Calculations on a Si atom occupying a Hf lattice site complexed with a C atom occupying an O lattice site in ferroelectric orthorhombic hafnia (charge +2, at a 4-fold site of O, C1 symmetry) with r2SCAN (remark: the structure may be metastable in r2SCAN) yield a shortest C–O bond length at the defect (96-site supercell, single k-point) of 1.458 angstrom, an average Si–O bond length (3 bonds of the defect Si, 96-site supercell, single k-point) of 1.671 angstrom and a total spin magnetic moment of 0 μB.